We ran r2SCAN+U on FeScGa2O6 (R3) (remark: the magnetic order is undecided) and found that its magnetic moment is 0.00 μB/atom.
We ran the Bethe-Salpeter equation (on r2SCAN's bands) on niobium tetrachloride (C2/m) and found that its height of the lowest singlet exciton above the lowest triplet is 398.2 meV and its binding energy of the lowest singlet exciton by the Bethe-Salpeter equation is 1.406 eV.
We ran r2SCAN+rVV10 on Ba2Rh3Pd (R-3m) (remark: the magnetic order is undecided) and found that its largest atomic moment is 0.37 μB, its magnetisation is 0.10 T, its size of the spin polarisation at Fermi level is 15 % and its lead of parallel spins over the best other order is 3 meV per magnetic atom.
Experiment gives TaSi2 (C40, P6222) a density of 9.07 g/cm³. We ran r2SCAN on tantalum disilicide (I4/mmm) and found that its density is 9.05 g/cm³, its energy above competing phases is 82 meV/atom, its cohesive energy is 6.14 eV/atom and its states at Fermi level is 0.26 per eV per atom.
As measured, NaScF4 (hexagonal) has a refractive index of 1.431 (at 589 nm, in the basal plane). When sodium scandium tetrafluoride (P4/nbm) is calculated with PBEsol, of the electrons alone, at long wavelengths, the refractive index is 1.540 and the birefringence is 0.062.
When perovskite barium hafnium sulfide is calculated with r2SCAN+rVV10, the mean mass of the heavier carrier is 1.45 mₑ.
We ran r2SCAN, from the Fermi surface on Ca2Ga2As (P-3m1) and found that its mean plasma frequency is 1.90 eV.
We ran r2SCAN on Cs2ZrAsF3 (P3m1) and found that its formation energy is -2.52 eV/atom.
When LaSbO2Cl2 (Cm) is calculated with HSE06, the calculated band gap is 3.84 eV.
We ran r2SCAN+rVV10 on Ca3O2(OH)2 (R-3m) and found that its calculated band gap is 4.84 eV.
When Hg3SnF6 (P-1) is calculated with rev-vdW-DF2, the formation energy is -1.78 eV/atom.
When Mg3Ir2H5 (Cm) is calculated with r2SCAN, the magnetic moment is 0.00 μB/atom.